DFT results

Crystal  Case  Functional  Remark  E$_{FS}$ − E(DB⁰) − E(HCl, gas) [eV]
Si dangling bond with three Si back-bonds in the near-interface region of Si(001) covered by Al$_{2}$O$_{3}$  0.5 Å into the Si from interface 2, the lower (001) face of Si against Al2O3, total charge 0, reaction: among the atoms of Si• + HCl, a step that breaks O-H  RPBE  one path at one site in one model; the path dips below its end; not checked against measurements  1.17